Within DFT (r2SCAN), Ga₄Sb₂O₉ (P3̄c1) is found to have an E_form of -1.82 eV per atom.
Within r2SCAN+rVV10, SnCrRbSe₄ (Pm) is found to have an E_form of -0.87 eV per atom.
Zn3Te4 (C2) was studied in r2SCAN+rVV10, where its E_form equals -0.37 eV per atom.
Within DFT (r2SCAN), PtCdO₃ (Cmcm) is found to have an E_form of -0.90 eV per atom.
Within r2SCAN+rVV10, PbNi(CN)4 (P2/c) is found to have an E_form of 0.30 eV per atom.
Within DFT (r2SCAN), NaSbP₂Se₆ (P2₁) is found to have an E_form of -0.40 eV per atom.
Tl₂CuMg₃Sr₃ (P6̄2m) was studied in DFT (r2SCAN), where its E_form equals -0.24 eV per atom.
Bi₂ZnSr (I4/mmm) was studied in r2SCAN+rVV10, where its E_form equals -0.54 eV per atom.
Within r2SCAN+rVV10, Ta₂SiCS₄ (P3̄m1) is found to have an E_form of -0.92 eV per atom.
ZnRb₂Te₂ (Pmmn) was studied in r2SCAN+rVV10, where its E_form equals -0.97 eV per atom.
SrTl₃Cl₅ (Cm) was studied in r2SCAN+rVV10, where its E_form equals -1.73 eV per atom.
Sc₂Sr₃O₅Cl₂ (I4/mmm) was studied in DFT (r2SCAN), where its E_form equals -3.37 eV per atom.
Within DFT (r2SCAN), LaAc3Ni2Pd2 (Pmm2) is found to have an E_form of -0.51 eV per atom.
VP2 (C2/m) was studied in DFT (r2SCAN), where its E_form equals -0.66 eV per atom.
ZrSc₂O₅ (P1̄) was studied in DFT (r2SCAN), where its E_form equals -3.78 eV per atom.
Within r2SCAN+rVV10, CsSbSe₂ (C2/c) is found to have an E_form of -0.81 eV per atom.